Computed values

We ran PBEsol on P on B's site in BN (F-43m) (charge +2) and found that its P–N distance to the 4 nearest N neighbors is 1.63 Å and its harmonic phosphorus–nitrogen stretch constant for the 4 closest nitrogen atoms is 24.1 eV/Å². We ran HSE06 on P incorporated on the Al sublattice in AlN (in the q = +2 charge state) and found that its P–N distance to the 4 nearest N neighbors is 1.69 Å and its harmonic phosphorus–nitrogen stretch constant for the 4 closest nitrogen atoms is 14.3 eV/Å².